Relaxed structures from a DFT study of F on Se's site in Ge4Se3S (P-1)

They can include metastable forms and reference structures, such as a clean host or a free molecule. Learned potentials proposed many of the starting structures, and made any amorphous part.

A periodic cell (FGe32S8Se23, charge +1), relaxed in r2SCAN+rVV10:
64
Lattice="-11.7588 0.0165 -0.0215 3.5389 -2.9523 -10.8487 -3.7098 -11.5476 0.0072" pbc="T T T"
Ge -0.284 -13.259 -10.035
Ge -5.955 -13.387 -9.611
Ge -6.944 -7.629 -9.514
Ge -1.054 -7.646 -9.499
Ge -9.277 -10.61 -9.393
Ge -3.414 -10.548 -9.417
Ge -4.528 -4.815 -9.437
Ge 1.356 -4.766 -9.376
Se -8.473 -13.822 -9.215
Se -5.94 -10.862 -9.241
Se -9.425 -8.075 -9.175
Se -3.553 -8.017 -9.217
Se -7.037 -5.103 -9.228
Se -1.158 -5.115 -9.19
Se -2.588 -13.77 -9.133
Se -0.05 -10.928 -9.103
F -7.752 -2.753 -7.212
S -8.717 -10.983 -7.015
S -3.021 -10.831 -7.002
Se -6.494 -7.951 -7.005
Se -0.632 -7.99 -6.98
S -4.065 -5.153 -7.045
S -9.957 -5.107 -7.048
Se -1.88 -2.177 -7.041
Ge -8.389 -13.332 -6.709
Ge -6.353 -10.469 -6.73
Ge -3.983 -7.557 -6.72
Ge -9.864 -7.51 -6.692
Ge -1.71 -4.751 -6.706
Ge -7.575 -4.531 -6.749
Ge -3 -13.212 -6.616
Ge -12.378 -10.501 -6.636
Ge -10.233 -9.762 -4.137
Ge -4.349 -9.761 -4.121
Ge -7.909 -6.948 -4.116
Ge -2.042 -6.921 -4.104
Ge -11.324 -3.954 -4.133
Ge -5.443 -3.981 -4.134
Ge -9.005 -1.173 -4.114
Ge -3.124 -1.187 -4.078
Se -10.205 -12.302 -3.868
Se -4.313 -12.291 -3.818
S -7.853 -9.367 -3.759
S -1.98 -9.366 -3.786
Se -11.28 -6.491 -3.831
Se -5.39 -6.527 -3.789
S -8.936 -3.569 -3.799
S -3.047 -3.586 -3.759
Se -10.787 -9.361 -1.638
Se -8.356 -6.464 -1.625
Se -2.465 -6.461 -1.592
Se -11.835 -3.592 -1.628
Se -5.966 -3.609 -1.634
Se -9.433 -0.677 -1.639
Se -3.564 -0.693 -1.623
Se -4.912 -9.339 -1.545
Ge -13.29 -9.689 -1.442
Ge -7.461 -9.708 -1.388
Ge -8.484 -3.933 -1.409
Ge -2.595 -3.928 -1.374
Ge -6.072 -1.09 -1.355
Ge -10.859 -6.82 -1.32
Ge -4.968 -6.768 -1.279
Ge -0.157 -1.109 -1.302

A periodic cell (FGe32S8Se23, charge +1), relaxed in r2SCAN+rVV10:
64
Lattice="-11.7588 0.0165 -0.0215 3.5389 -2.9523 -10.8487 -3.7098 -11.5476 0.0072" pbc="T T T"
Ge -5.972 -13.353 -9.695
Ge -11.861 -13.501 -9.467
Ge -6.951 -7.717 -9.536
Ge -1.06 -7.651 -9.512
Ge -4.517 -4.812 -9.46
Ge -3.391 -10.549 -9.427
Ge 1.313 -4.76 -9.41
Se -5.928 -10.843 -9.253
Ge -9.26 -10.681 -9.336
Se -7.042 -5.168 -9.296
Se -8.462 -13.82 -9.213
Se -9.432 -8.13 -9.187
Se -3.554 -8.012 -9.225
Se -1.181 -5.12 -9.197
Se -2.575 -13.783 -9.066
Se 0 -11.059 -8.946
F -7.826 -2.675 -7.504
S -9.926 -5.139 -7.087
S -4.081 -5.141 -7.069
Se -1.905 -2.163 -7.097
S -8.663 -10.992 -6.976
S -3.033 -10.822 -7.002
Se -0.632 -7.967 -6.989
Se -6.495 -7.935 -7.017
Ge -7.584 -4.559 -6.886
Ge -8.316 -13.335 -6.664
Ge -6.308 -10.458 -6.726
Ge -9.858 -7.553 -6.712
Ge -3.982 -7.542 -6.724
Ge -1.731 -4.728 -6.713
Ge -3.054 -13.19 -6.546
Ge -12.415 -10.453 -6.529
Ge -10.225 -9.752 -4.136
Ge -4.398 -9.698 -4.075
Ge -7.907 -6.937 -4.133
Ge -2.041 -6.904 -4.104
Ge -5.45 -3.962 -4.129
Ge 0.426 -3.957 -4.109
Ge -3.129 -1.18 -4.074
Ge -9.029 -1.148 -4.101
Se -10.222 -12.296 -3.876
Se -4.341 -12.266 -3.828
S -7.842 -9.352 -3.781
S -1.994 -9.333 -3.784
Se -11.274 -6.478 -3.848
Se -5.386 -6.517 -3.824
S -3.053 -3.58 -3.772
S -8.944 -3.543 -3.809
Se -4.885 -9.361 -1.565
Se -10.787 -9.348 -1.646
Se -2.465 -6.459 -1.593
Se -8.351 -6.45 -1.648
Se -11.848 -3.579 -1.64
Se -5.965 -3.596 -1.633
Se -3.576 -0.679 -1.63
Se -9.457 -0.643 -1.636
Ge -7.411 -9.681 -1.409
Ge -13.309 -9.647 -1.431
Ge -8.485 -3.923 -1.427
Ge -2.607 -3.927 -1.39
Ge -6.082 -1.074 -1.365
Ge -10.853 -6.81 -1.344
Ge -4.967 -6.816 -1.315
Ge -0.189 -1.078 -1.306
